compound, space group, functional, result
Ge2S3, R-3m, r2SCAN+rVV10+SOC, N(E) within ~0.2 eV of EF 0.292 states/eV per atom
CaGaOP, P3m1, hybrid DFT (HSE06), calculated minimum direct band gap 3.277 eV